First-principles data

* Fe₅O₈, film with its surfaces parallel to the (110) planes, around 10 Å in thickness: HSE ionization potential 5.58 eV
* (001) rock-salt silver monofluoride surface, film 9.8 angstroms in thickness: rev-vdW-DF2 ionization potential 6.45 eV
* (100) Hg₂ZnTe₃ surface (I4̄m2), film 11.2 angstroms in thickness: GGA-PBEsol ionization potential 4.88 eV
* (110) rubidium aluminate surface (I4̄2d), film 11.9 angstroms in thickness: r²SCAN+D3(BJ)-ATM ionization potential 4.91 eV
* Ba2HfSe4 (I4/mmm), (100) surface, 12.8 Å film: r²SCAN ionization potential 4.57 eV
* (100) MgAg₂TiS₄ surface (I4̄), film 5.6 angstroms in thickness: GGA-PBEsol ionization potential 5.93 eV
* NaH (Fm-3m), (001) surface, 11.9 Å film: r²SCAN+D3(BJ) ionization potential 4.40 eV
* (010) Cs₂Li₃At₅ surface (C2/m), film 4.8 angstroms in thickness: r²SCAN ionization potential 6.09 eV
* CdInSbSe, (11-20) film, about 9 Å thick (on the ordered crystal's own axes), with As for the outermost Sb: HSE ionization potential 5.63 eV
* Mg2Zn3SSe4 (Cm), (010) surface, 8.1 Å film: r²SCAN ionization potential 6.26 eV
* (010) lanthanum(III) sulfide surface (C2/m), film 6.3 angstroms in thickness: r²SCAN ionization potential 5.04 eV
* (110) double perovskite NaBa₂O₆I surface, film 8.8 angstroms in thickness: r²SCAN ionization potential 5.88 eV
* HfSn₄S₉Se, 2D form: optB88-vdW ionization potential 6.39 eV
* (110) HgGeSe surface (Pmn2₁), film 9.9 angstroms in thickness: LDA ionization potential 4.85 eV
* Sb₆STe₈ (Cm), 2D form, 1L nanosheet: r²SCAN+rVV10 (remark: doubtful) ionization potential 5.29 eV
* technetium(III) chloride (C2/m), 2D form, 1L nanosheet: HSE06+D3(BJ) ionization potential 6.54 eV
* Cs2NaFeCl6 double perovskite (Fm-3m), (110) surface, 7.3 Å film: r²SCAN+rVV10 ionization potential 6.69 eV
* BaSiF6 (Fm-3m), (110) surface, 15.1 Å film: r²SCAN-L ionization potential 7.24 eV
* Ga5PAs2Sb2 (Cm), (010) surface, 6.1 Å film: HSE ionization potential 5.32 eV
* (010) Ga₄N₃As surface (Cm), film 8.4 angstroms in thickness: GGA-PBEsol ionization potential 4.97 eV
* (100) Sr₄SbTe₂Cl surface (I4/mmm), film 13.0 angstroms in thickness: r²SCAN ionization potential 3.84 eV
* (112̄0) HgZn₂S₃ surface (P3m1), film 9.7 angstroms in thickness: r²SCAN ionization potential 6.06 eV
* TiS2, sheet: LDA ionization potential 6.00 eV
* KZnSb (P63/mmc), (11-20) surface, 6.7 Å film: GAM ionization potential 3.76 eV
* (100) SrTiN₂ surface (P4/nmm), film 17.3 angstroms in thickness: r²SCAN ionization potential 3.56 eV
* K2BC3N3 (Fdd2), (010) surface, 10.0 Å film: GGA-PBEsol ionization potential 3.88 eV
* MgCd₂HgTe₄, film with its surfaces parallel to the (112̄0) planes, around 9 Å in thickness: r²SCAN ionization potential 5.52 eV
* YScIn2N4 (P21/m), (010) surface, 5.0 Å film: HISS ionization potential 4.63 eV
* ScBiSb₂Se₆, 2D form: r²SCAN+rVV10 (remark: doubtful) ionization potential 5.55 eV
* (112̄0) KBiSSe surface (R3m), film 10.4 angstroms in thickness: r²SCAN ionization potential 4.66 eV
* SnPtO4 (I41md), (110) surface, 11.6 Å film: GGA-PBEsol ionization potential 6.58 eV
* (112̄0) Mg₂STe surface (R3m), film 12.8 angstroms in thickness: HSE ionization potential 6.06 eV